DFT results

- hafnium carbide (Hf₂C) (space group R3̄m, rhombohedral): PET-OMAD-S (machine-learned potential) (remark: without LO-TO splitting) top zone-centre optical mode 605 1/cm
- ordered MgZr₀.₅Ti₀.₅O₃ (space group C2/m, monoclinic): rigid-ion Morse (force field) (remark: without LO-TO splitting) top zone-centre optical mode 885 1/cm
- ordered In₀.₅Al₀.₅P₀.₅Sb₀.₅ (space group R3m, rhombohedral): hybrid DFT (HSE06) cell volume per atom 27 Å³/atom
- hafnium cobalt germanide (HfCoGe₂) (space group P4/nmm, tetragonal), +4.5% equibiaxial strain in (110), other strain components zero: DFT (LDA) electronic density of states near the Fermi level (within about 0.2 eV) 0.587 states/eV per atom